InGaZnO4 (amorphous), O atom (neighbours Ga at 1.87 Å (which has 4 O), Zn at 1.90 Å (3 O), Zn at 1.99 Å (4 O), In at 2.36 Å (5 O); 2.94 Å from the defect) at an O vacancy (charge +2; the missing O was bonded to 1 Ga and 2 Zn; nearest metals Zn at 2.6 Å, Zn at 2.8 Å, Zn at 2.9 Å, Ga at 2.9 Å and Ga at 3.5 Å), broadened by 1 eV, energy scale aligned to the experimental peak of ZnO by LAK with a full core hole on r2SCAN geometries (remark: such values missed their lab check; a learned potential made the glass) → onset of the O K-edge absorption (where the cross-section reaches 0.25 Mb) 532.29 eV, centroid of the O K-edge absorption (over 528 to 548 eV) 538.56 eV, peak energy of the O K-edge absorption (1st of 3 peaks) 534.0 eV, peak energy of the O K-edge absorption (2nd of 3 peaks) 539.2 eV, peak energy of the O K-edge absorption (3rd of 3 peaks) 541.3 eV
amorphous indium zinc oxide with an atomic In:Zn ratio of 1:1, O atom (neighbours Zn at 2.00 Å (which has 4 O), Zn at 2.06 Å (4 O), In at 2.16 Å (6 O), In at 2.32 Å (5 O)), no defects, quench #2, broadening = 1 eV, energy calibrated to expt. ZnO peak by r2SCAN with half a core hole (remark: such values missed their lab check; a learned potential made the glass) → onset of the O K-edge absorption (where the cross-section reaches 0.25 Mb) 531.20 eV, centroid of the O K-edge absorption (over 528 to 548 eV) 538.35 eV, peak energy of the O K-edge absorption (1st of 3 peaks) 533.6 eV, peak energy of the O K-edge absorption (2nd of 3 peaks) 536.4 eV, peak energy of the O K-edge absorption (3rd of 3 peaks) 539.9 eV
amorphous indium gallium oxide with an atomic In:Ga ratio of 3:1, O atom (neighbours Ga at 1.87 Å (which has 4 O), Ga at 2.05 Å (5 O), In at 2.10 Å (5 O)), no defects, quench #2, broadening = 1 eV, energy calibrated to expt. ZnO peak by r2SCAN with half a core hole (remark: such values missed their lab check; a learned potential made the glass) → onset of the O K-edge absorption (where the cross-section reaches 0.25 Mb) 532.19 eV, centroid of the O K-edge absorption (over 528 to 548 eV) 538.74 eV, peak energy of the O K-edge absorption (1st of 3 peaks) 535.1 eV, peak energy of the O K-edge absorption (2nd of 3 peaks) 538.6 eV, peak energy of the O K-edge absorption (3rd of 3 peaks) 543.7 eV
amorphous indium gallium oxide with an atomic In:Ga ratio of 1:1, O atom (neighbours Ga at 1.83 Å (which has 5 O), In at 2.09 Å (6 O), In at 2.24 Å (6 O)), no defects, quench #4, broadening = 1 eV, energy calibrated to expt. ZnO peak by r2SCAN with a full core hole (remark: such values missed their lab check; a learned potential made the glass) → onset of the O K-edge absorption (where the cross-section reaches 0.25 Mb) 531.77 eV, centroid of the O K-edge absorption (over 528 to 548 eV) 538.46 eV, peak energy of the O K-edge absorption (1st of 3 peaks) 534.2 eV, peak energy of the O K-edge absorption (2nd of 3 peaks) 537.1 eV, peak energy of the O K-edge absorption (3rd of 3 peaks) 545.8 eV
amorphous indium zinc oxide with an atomic In:Zn ratio of 1:3, O atom (neighbours Zn at 1.94 Å (which has 5 O), In at 2.08 Å (5 O), In at 2.16 Å (6 O)), no defects, quench #2, broadening = 1 eV, energy calibrated to expt. ZnO peak by r2SCAN with a full core hole (remark: such values missed their lab check; a learned potential made the glass) → onset of the O K-edge absorption (where the cross-section reaches 0.25 Mb) 531.46 eV, centroid of the O K-edge absorption (over 528 to 548 eV) 538.12 eV, peak energy of the O K-edge absorption (1st of 3 peaks) 533.2 eV, peak energy of the O K-edge absorption (2nd of 3 peaks) 535.3 eV, peak energy of the O K-edge absorption (3rd of 3 peaks) 545.8 eV
amorphous In-Ga-Zn oxide (In:Ga:Zn = 1:1:4), O atom (neighbours Zn at 1.92 Å (which has 4 O), Zn at 1.97 Å (4 O), Zn at 1.98 Å (4 O), Zn at 1.99 Å (4 O)), defect-free, quenched sample 2, 1 eV broadening, energy scale calibrated to ZnO's measured peak by r2SCAN with a full core hole (remark: such values missed their lab check; a learned potential made the glass) → onset of the O K-edge absorption (where the cross-section reaches 0.25 Mb) 532.41 eV, centroid of the O K-edge absorption (over 528 to 548 eV) 538.70 eV, peak energy of the O K-edge absorption (1st of 3 peaks) 535.5 eV, peak energy of the O K-edge absorption (2nd of 3 peaks) 538.8 eV, peak energy of the O K-edge absorption (3rd of 3 peaks) 542.7 eV
amorphous In-Ga-Zn oxide (In:Ga:Zn = 3:1:1), O atom (of a hydroxyl; neighbours In at 2.12 Å (which has 5 O), In at 2.31 Å (6 O); H at 0.979 Å; 0.98 Å from the defect) at interstitial H (charge +1; as a hydroxyl; nearest metals In at 2.5 Å, Ga at 2.6 Å, In at 2.7 Å, In at 2.7 Å and In at 2.8 Å), 1 eV broadening, energy scale calibrated to ZnO's measured peak by LAK with a full core hole on r2SCAN geometries (remark: such values missed their lab check; a learned potential made the glass) → onset of the O K-edge absorption (where the cross-section reaches 0.25 Mb) 532.88 eV, centroid of the O K-edge absorption (over 528 to 548 eV) 539.00 eV, peak energy of the O K-edge absorption (1st of 3 peaks) 535.2 eV, peak energy of the O K-edge absorption (2nd of 3 peaks) 538.1 eV, peak energy of the O K-edge absorption (3rd of 3 peaks) 542.7 eV
In2O3 (amorphous), O atom (neighbours In at 2.02 Å (which has 5 O), In at 2.03 Å (6 O), In at 2.06 Å (5 O)), no defects, quench #2, broadening = 1 eV, energy calibrated to expt. ZnO peak by r2SCAN with a full core hole (remark: such values missed their lab check; a learned potential made the glass) → onset of the O K-edge absorption (where the cross-section reaches 0.25 Mb) 531.46 eV, centroid of the O K-edge absorption (over 528 to 548 eV) 538.60 eV, peak energy of the O K-edge absorption (1st of 3 peaks) 533.0 eV, peak energy of the O K-edge absorption (2nd of 3 peaks) 539.7 eV, peak energy of the O K-edge absorption (3rd of 3 peaks) 545.4 eV
non-crystalline In–Ga–Zn oxide with [In]:[Ga]:[Zn] = 1:3:6, O atom (neighbours Ga at 1.85 Å (which has 4 O), Zn at 1.89 Å (4 O), Zn at 1.94 Å (4 O)), no defects, quench #3, broadening = 1 eV, energy calibrated to expt. ZnO peak by LAK with a full core hole on r2SCAN geometries (remark: such values missed their lab check; a learned potential made the glass) → onset of the O K-edge absorption (where the cross-section reaches 0.25 Mb) 532.13 eV, centroid of the O K-edge absorption (over 528 to 548 eV) 538.81 eV, peak energy of the O K-edge absorption (1st of 4 peaks) 534.9 eV, peak energy of the O K-edge absorption (2nd of 4 peaks) 538.0 eV, peak energy of the O K-edge absorption (3rd of 4 peaks) 541.7 eV, peak energy of the O K-edge absorption (4th of 4 peaks) 546.7 eV
amorphous In-Ga-Zn oxide (In:Ga:Zn = 1:3:2), O atom (neighbours Ga at 1.88 Å (which has 4 O), Ga at 1.91 Å (4 O), Ga at 2.10 Å (5 O), Zn at 2.13 Å (5 O)), defect-free, quenched sample 4, 1 eV broadening, energy scale calibrated to ZnO's measured peak by r2SCAN with a full core hole (remark: such values missed their lab check; a learned potential made the glass) → onset of the O K-edge absorption (where the cross-section reaches 0.25 Mb) 532.98 eV, centroid of the O K-edge absorption (over 528 to 548 eV) 538.73 eV, peak energy of the O K-edge absorption (1st of 2 peaks) 535.1 eV, peak energy of the O K-edge absorption (2nd of 2 peaks) 538.7 eV
non-crystalline In–Ga–Zn oxide with [In]:[Ga]:[Zn] = 4:2:3, O atom (neighbours Ga at 1.82 Å (which has 4 O), Zn at 2.04 Å (3 O), In at 2.10 Å (5 O); 2.38 Å from the defect) at an O vacancy (charge +2; the missing O was bonded to 2 In, 1 Ga and 1 Zn; nearest metals Zn at 1.8 Å, Ga at 2.5 Å, In at 2.6 Å, In at 2.7 Å and Zn at 3.5 Å), broadened by 1 eV, energy scale aligned to the experimental peak of ZnO by r2SCAN with half a core hole (remark: such values missed their lab check; a learned potential made the glass; the structure isn't a minimum in HSE06) → onset of the O K-edge absorption (where the cross-section reaches 0.25 Mb) 531.71 eV, centroid of the O K-edge absorption (over 528 to 548 eV) 538.61 eV, peak energy of the O K-edge absorption (1st of 4 peaks) 533.3 eV, peak energy of the O K-edge absorption (2nd of 4 peaks) 535.2 eV, peak energy of the O K-edge absorption (3rd of 4 peaks) 537.3 eV, peak energy of the O K-edge absorption (4th of 4 peaks) 540.5 eV
non-crystalline In–Ga–Zn oxide with [In]:[Ga]:[Zn] = 2:1:2, O atom (neighbours Ga at 1.91 Å (which has 5 O), Zn at 1.99 Å (4 O), In at 2.17 Å (5 O), In at 2.30 Å (6 O)), no defects, quench #3, broadening = 1 eV, energy calibrated to expt. ZnO peak by r2SCAN with half a core hole (remark: such values missed their lab check; a learned potential made the glass) → onset of the O K-edge absorption (where the cross-section reaches 0.25 Mb) 532.29 eV, centroid of the O K-edge absorption (over 528 to 548 eV) 538.63 eV, peak energy of the O K-edge absorption (1st of 2 peaks) 535.2 eV, peak energy of the O K-edge absorption (2nd of 2 peaks) 538.0 eV
amorphous In-Ga-Zn oxide (In:Ga:Zn = 5:1:3), O atom (neighbours Zn at 1.90 Å (which has 5 O), In at 2.02 Å (5 O), In at 2.14 Å (6 O)), defect-free, quenched sample 4, 1 eV broadening, energy scale calibrated to ZnO's measured peak by r2SCAN with half a core hole (remark: such values missed their lab check; a learned potential made the glass) → onset of the O K-edge absorption (where the cross-section reaches 0.25 Mb) 530.71 eV, centroid of the O K-edge absorption (over 528 to 548 eV) 538.83 eV, peak energy of the O K-edge absorption (1st of 5 peaks) 532.0 eV, peak energy of the O K-edge absorption (2nd of 5 peaks) 535.0 eV, peak energy of the O K-edge absorption (3rd of 5 peaks) 537.1 eV, peak energy of the O K-edge absorption (4th of 5 peaks) 539.8 eV
non-crystalline In–Ga–Zn oxide with [In]:[Ga]:[Zn] = 10:1:1, O atom (of a hydroxyl; neighbours In at 2.12 Å (which has 6 O), In at 2.27 Å (5 O), In at 2.31 Å (6 O); H at 1.002 Å; 1.0 Å from the defect) at interstitial H (charge +1; as a hydroxyl; nearest metals In at 2.7 Å, In at 2.7 Å, In at 2.8 Å, In at 2.8 Å and In at 2.9 Å), broadened by 1 eV, energy scale aligned to the experimental peak of ZnO by r2SCAN with a full core hole (remark: such values missed their lab check; a learned potential made the glass) → onset of the O K-edge absorption (where the cross-section reaches 0.25 Mb) 533.00 eV, centroid of the O K-edge absorption (over 528 to 548 eV) 539.62 eV, peak energy of the O K-edge absorption (1st of 2 peaks) 534.3 eV, peak energy of the O K-edge absorption (2nd of 2 peaks) 539.1 eV
non-crystalline In–Ga–Zn oxide with [In]:[Ga]:[Zn] = 1:1:2, O atom (neighbours Ga at 1.89 Å (which has 4 O), Zn at 1.99 Å (4 O), In at 2.07 Å (5 O), Zn at 2.29 Å (5 O)), no defects, quench #1, broadening = 1 eV, energy calibrated to expt. ZnO peak by LAK with a full core hole on r2SCAN geometries (remark: such values missed their lab check; a learned potential made the glass) → onset of the O K-edge absorption (where the cross-section reaches 0.25 Mb) 531.86 eV, centroid of the O K-edge absorption (over 528 to 548 eV) 538.53 eV, peak energy of the O K-edge absorption (1st of 4 peaks) 533.5 eV, peak energy of the O K-edge absorption (2nd of 4 peaks) 535.4 eV, peak energy of the O K-edge absorption (3rd of 4 peaks) 537.1 eV, peak energy of the O K-edge absorption (4th of 4 peaks) 544.7 eV
non-crystalline In–Ga–Zn oxide with [In]:[Ga]:[Zn] = 5:1:6, O atom (neighbours Zn at 1.90 Å (which has 4 O), Zn at 1.96 Å (4 O), Zn at 1.98 Å (5 O), Zn at 2.03 Å (4 O)), no defects, quench #2, broadening = 1 eV, energy calibrated to expt. ZnO peak by r2SCAN with a full core hole (remark: such values missed their lab check; a learned potential made the glass) → onset of the O K-edge absorption (where the cross-section reaches 0.25 Mb) 531.81 eV, centroid of the O K-edge absorption (over 528 to 548 eV) 538.90 eV, peak energy of the O K-edge absorption (1st of 2 peaks) 534.6 eV, peak energy of the O K-edge absorption (2nd of 2 peaks) 546.6 eV
non-crystalline In–Ga–Zn oxide with [In]:[Ga]:[Zn] = 2:1:1, O atom (neighbours In at 2.07 Å (which has 5 O), In at 2.11 Å (5 O), In at 2.18 Å (6 O)), no defects, quench #1, broadening = 1 eV, energy calibrated to expt. ZnO peak by r2SCAN with half a core hole (remark: such values missed their lab check; a learned potential made the glass) → onset of the O K-edge absorption (where the cross-section reaches 0.25 Mb) 530.72 eV, centroid of the O K-edge absorption (over 528 to 548 eV) 538.25 eV, peak energy of the O K-edge absorption (1st of 3 peaks) 532.7 eV, peak energy of the O K-edge absorption (2nd of 3 peaks) 537.3 eV, peak energy of the O K-edge absorption (3rd of 3 peaks) 539.5 eV
non-crystalline In–Ga–Zn oxide with [In]:[Ga]:[Zn] = 1:2:1, O atom (neighbours Ga at 1.80 Å (which has 4 O), In at 2.14 Å (6 O), In at 2.15 Å (5 O)), no defects, quench #1, broadening = 1 eV, energy calibrated to expt. ZnO peak by LAK with a full core hole on r2SCAN geometries (remark: such values missed their lab check; a learned potential made the glass) → onset of the O K-edge absorption (where the cross-section reaches 0.25 Mb) 531.88 eV, centroid of the O K-edge absorption (over 528 to 548 eV) 538.10 eV, peak energy of the O K-edge absorption (1st of 2 peaks) 535.2 eV, peak energy of the O K-edge absorption (2nd of 2 peaks) 539.8 eV